DFT results

polar o-phase (Pca21) ZrO2 (011) film with 8 layers of metal ions and vacuum on both sides, c as the polar axis, uptake of 5 H2O per surface in a 38 Å² cell by r²SCAN on r²SCAN+rVV10 geometries (remark: the same calculation in r2SCAN+rVV10 missed its lab check; includes the effect of the field from its faces' net charge; the bare film is only metastable) => reaction energy per H2O taken up by the bare film (negative if exothermic) -1.089 eV
a free-standing (100) film of 6 cation layers cut from polar orthorhombic (Pca21) Hf0.5Zr0.5O2, polar axis c, Hf and Zr in alternate planes, with 1 × (O added as a peroxide) on each face per 26 Å² cell by r²SCAN+rVV10 (remark: not checked against measurements; the bare film is only metastable) => energy to add oxygen from O2 to the adsorbate-free film as peroxide, per added atom (negative if downhill) -0.054 eV, ionization potential change ΔI compared with the bare slab (bulk valence band top to vacuum level, both faces averaged) -0.14 eV